Calculated properties

Q: What does G0W0@ωB97X-D3(BJ)//ωB97X-D3(BJ) give for gaseous Si(OMe)3(acac) (name: (acetylacetonato)trimethoxysilane) (remark: not checked against measurements)?
A: The binding energy of the occupied level numbered 28 from the HOMO, degenerate sets counted once is 30.6 eV, the binding energy of the occupied level numbered 29 from the HOMO, degenerate sets counted once is 32.0 eV and the binding energy of the occupied level numbered 30 from the HOMO, degenerate sets counted once is 32.8 eV.

Q: What does DFT-PBEsol give for randomly placed Cu atoms on W sites in W [Im-3m] (6.0 per 100 lattice sites)?
A: The theoretical density is 19.1 g/cm3 and the relative volume difference from the pristine crystal with the same number of sites (uncertain by 0.5 percentage points or more) is -1.2 %.

Q: What does DFT-r2SCAN give for CuLaP₂S₆ (monolayer, CuInP₂S₆-type) (in a form with the mobile ion in the middle plane, moved towards the phosphorus, on the polar form's lattice) (remark: not checked against measurements)?
A: The relative energy with respect to the polar structure is 246.11 meV per 10-atom cell.

Q: What does DFT-r2SCAN give for an O atom (bonded to 3 Ga and 1 Zn; 3.75 Å from the defect) at interstitial H (charge -1; as a hydroxyl; nearest metals Ga at 2.4 Å, Zn at 2.5 Å, Zn at 2.6 Å, Zn at 2.6 Å and Ga at 2.7 Å) in amorphous Ga-Zn mixed oxide with a molar Ga-to-Zn ratio of 2:1 (remark: such values missed their lab check; a learned potential made the glass; metals trap two of the electrons; includes a lasting rearrangement of the glass)?
A: The ¹⁷O quadrupole coupling constant (C_Q) is -2.49 MHz and the EFG tensor asymmetry is 0.52.

Q: What does HSE06-D3(BJ)//r2SCAN+rVV10 with a CCSD(T) cluster correction give for the reaction GeH3SiH3(g) + H* → GeH3* + SiH4(g) (exchange with a surface group; the molecule's Ge atom gives one of its own H atoms to the leaving group, and takes the surface's) at a surface Si atom on hydrogen-terminated Si(110) surface (in-plane supercell area of 1.25 nm²) (remark: not checked against measurements)?
A: The E_ads before reaction (negative = bound) is -0.31 eV, the ΔE_rxn (separated reactants → separated products) is -0.31 eV, the net energy change for adsorption plus surface reaction, starting from separated reactants and excluding product desorption is -0.52 eV and the E_des of the gas-phase product is 0.21 eV.

Q: What does HSE06 on r2SCAN geometries give for an O atom (bonded to 2 In and 2 Ga; 2.73 Å from the defect) at an O vacancy holding one H (charge -1; as H on metal; the missing O was bonded to 1 In, 1 Ga and 2 Zn; nearest metals Ga at 1.8 Å, Zn at 2.1 Å, In at 2.4 Å, Zn at 2.7 Å and Ga at 3.2 Å) in a-In–Ga–Zn–O with cation ratio In:Ga:Zn = 3:2:1 (remark: such values missed their lab check; a learned potential made the glass; it may ionize in a larger cell; metals trap two of the electrons, and in HSE06 such forms are almost never as stable as charge +1)?
A: The ¹⁷O quadrupole coupling constant (C_Q) is -3.45 MHz.

Task: estimate the LAK on r2SCAN geometries result for an In atom (bonded to 6 O; 3.59 Å from the defect) at interstitial H (charge -1; as a hydroxyl; nearest metals Zn at 2.4 Å, Zn at 2.4 Å, Zn at 2.5 Å, Zn at 2.8 Å and In at 2.9 Å) in a-In–Ga–Zn–O with cation ratio In:Ga:Zn = 1:1:2 (remark: such values missed their lab check, which had only other elements; a learned potential made the glass; it may ionize in a larger cell; metals trap two of the electrons, and in HSE06 such forms are almost never as stable as charge +1; includes a lasting rearrangement of the glass).
Answer: quadrupole coupling constant C_Q of ¹¹⁵In 131 MHz

Q: What does rev-vdW-DF2 give for gaseous Dy2C20Cl2H20 in the saturated vapor over solid Dy(C5H5)2Cl (chain structure, space group P212121, 4 formula units per primitive cell) (remark: this method missed its lab check on differences between like compounds; melting and decomposition are ignored; this method overstates metal-organics' vapor pressures, on average over tenfold; a very soft mode may overstate the entropy and pressure; this functional's sublimation energies depend on the pseudopotentials)?
A: The molar fraction at a saturation vapour pressure of 1 Torr is 1.

Q: What does transition-state theory with Eckart tunneling on PBE0-D3(BJ)//ωB97X-D3(BJ) give for the protolytic elimination of CH₃CHCH₂ from Rh(CH₂CHCH₂)₃ + HBr to form Rh(CH₂CHCH₂)₂Br in the gas phase (remark: the same calculation in ωB97M-V missed its lab check on rates)?
A: The log10 of the high-pressure-limit rate constant (cm³ molecule⁻¹ s⁻¹) at 100 °C is -15.2, the log10 of the high-pressure-limit rate constant (cm³ molecule⁻¹ s⁻¹) at 200 °C is -15.0, the log10 of the high-pressure-limit rate constant (cm³ molecule⁻¹ s⁻¹) at 300 °C is -14.8 and the log10 of the high-pressure-limit rate constant (cm³ molecule⁻¹ s⁻¹) at 400 °C is -14.6.

Task: estimate the harmonic transition-state theory on RPBE//rev-vdW-DF2 result for the reaction Rh(acac)(cod)* → Rh(cyclo[CH2CH2CHCHCH2CHCHCH])(acac)* + H* on Rh(111) precovered with 7.6 O per nm² (1.57 nm² cell, acac: acetylacetonate, cod: 1,5-cyclooctadiene) (remark: the layer has a lower arrangement that the search missed; the layer rearranges into a higher form than its reference, and a lower one may exist; the search may have missed a lower arrangement of the layer; may be too fast, as any rise to the separated fragments isn't counted).
Answer: common logarithm of the reaction probability per surface collision from the gas phase at 300 °C, layer blocking not included -37.6

Q: What does DFT-PBEsol give for Mo substituting for Si at the (112)[1-10] symmetric tilt grain boundary in C11b WSi2 (one solute atom per 0.82 nm²) (remark: not checked against measurements; the solute relaxes over 1 Å off that site)?
A: The solute binding energy at the most stable site relative to a substitutional site in bulk WSi₂, negative if bound is -2.82 eV.

Q: What does r2SCAN+rVV10 give for the reaction Ge-Se + HBr → Ge-Br + H-Se of one molecule with one Ge-Se bond in non-crystalline GeSe₂ (one bond selected for low ETS, r = 2.5 Å, CN(attacked Ge) = 3 Se, CN(leaving Se) = 2 Ge, θ(Ge–Se–Ge) = 93°) (remark: barely checked against measurements; a learned potential made the glass; probably about 0.2 eV too low, to judge by coupled cluster on molecules)?
A: The reaction barrier measured from the free molecule and the empty glass is 0.16 eV and the E_act with respect to the molecule's most favorable state next to the bond is 0.59 eV.